InBrF2 (space group Cc, monoclinic) by G₀W₀@r2SCAN → theoretical QP gap at the G0W0 level 4.21 eV
ZrZn3 (space group Pm-3m, cubic), H at an interstitial site by r²SCAN → binding energy for single-H insertion 0.28 eV, ΔV on adding one H atom 2.5 Å^3, net cell magnetic moment change ΔM for one added H atom 0.00 μB
calcite-type MgCO3 by r²SCAN → theoretical Eg (direct) 6.42 eV
Ag3As2O7 (space group C2/c, monoclinic) by r²SCAN → modulus of rigidity 11 GPa, elastic modulus 30 GPa
Ba2P7Br (space group P2_1/m, monoclinic) by r²SCAN → mean atomic volume 26.3 Å3/atom
CaZr2ON2 (space group I4/mmm, tetragonal) by r²SCAN → γ (most stable face and termination) 0.54 J/m²
GaAl3N4 (space group P63mc) by rev-vdW-DF2 → crystallographic density Dx 3.96 g/cm3, signed distance to the hull of all other phases (positive above) 3 meV per atom
Ba3ZnO (space group Pnma) by r²SCAN → formation energy per atom -1.17 eV/atom
orthorhombic ZnGeN2 (space group Pna2_1, orthorhombic) by r²SCAN → modulus of rigidity 104 GPa, elastic modulus 262 GPa
LiNbO3-type PbZnO3, ion: O, by: vacancy, directions: 3 by HSE06 (on a learned potential's structures, which DFT didn't relax again where its forces were small, with any size correction from that potential's own relaxations, and in HSE06's lattice) (remark: here with no correction for the supercell's size) → HSE06 hybrid-functional 3D percolation barrier for oxygen vacancy hopping 0.73 eV
NaNi2CoO4 (space group P2_1/m, monoclinic) by r2SCAN+U+rVV10 → formation energy per atom -1.34 eV/atom
YAsS3 (space group Cmc2_1, orthorhombic) by rev-vdW-DF2 → formation energy per atom -1.12 eV/atom
K3Cu3P2 (space group R-3m, rhombohedral) by r2SCAN+rVV10 → formation energy per atom -0.40 eV/atom
Cu2MgGeSe4 (space group I-4) by r²SCAN → formation energy per atom -0.57 eV/atom
Ni12Pt12Si22BAs (space group P1, triclinic) by r²SCAN → mean atomic volume 13.5 Å3/atom
Ge7Se12Cl4(001) surface (space group P-4, tetragonal) by HSE06, as a correction to r2SCAN+rVV10 → HSE06 ionization potential of the most stable surface 7.01 eV, HSE06 electron affinity 4.45 eV
Sr4Mg2WTeO12 (space group R-3, rhombohedral) by r2SCAN+rVV10 → formation energy per atom -2.85 eV/atom
Cs2(SH)(SeH) (space group Pm) by derived from HSE06, and from the study of self-trapping (r2SCAN+rVV10, with the carrier's self-interaction removed), with any spin-orbit correction → theoretical Eg (incl. any SOC shift) − STH level depth 1.53 eV
Na2Th2Ir5Si5 (space group P4/mmm, tetragonal) by r2SCAN+rVV10 → theoretical Eg 0.00 eV
CsScO2(0001) surface (space group P6_3/mmc, hexagonal) by r2SCAN+rVV10 → ionisation potential from a semi-local functional 1.72 eV, electron affinity (semilocal DFT) -1.19 eV
ordered HgTe0.5S0.5 (space group R3m, rhombohedral) by r2SCAN+rVV10 → formation energy per atom -0.14 eV/atom
Fe3Pt4Al (space group P4/mmm), (112) surface, slab: large by r²SCAN → r²SCAN ΔE_ads(F) -1.21 eV
NiTeO3 (space group P6_322, hexagonal) by r2SCAN+U → bulk elastic modulus 29 GPa
LiRh2O4 (space group Fd-3m) by r²SCAN → bulk elastic modulus 126 GPa